DFT results

Task: estimate the rev-vdW-DF2//r2SCAN+rVV10 result for the reaction O-H* + MoOF4 → O-MoOF3* + HF on amorphous Ta2O5 with 4.7 OH per nm² (1.27 nm² cell) (remark: r2SCAN+rVV10 missed its lab check on barriers; a lower path may exist; a proton moves first, over the path's highest saddle; one patch of a glass that a learned potential made; the slab has a lower form).
Answer: transition-state energy (relative to the separated reactants, after a proton's move) -1.04 eV and transition-state energy of a proton's move on adsorption (relative to the separated reactants) -1.05 eV

Q: What does r2SCAN-D4//ωB97X-D3(BJ) give for the gas-phase reaction Ru(C2H5)Cp(CO) + SiH(OSiH3)3 → RuH(Si(OSiH3)3)(C2H5)Cp(CO) (second reactant: a molecular model of a hydride; surface modeled: silica) (remark: not checked against measurements)?
A: The activation enthalpy at 298 K (from separated reactants, singlet path) is 32.4 kJ/mol.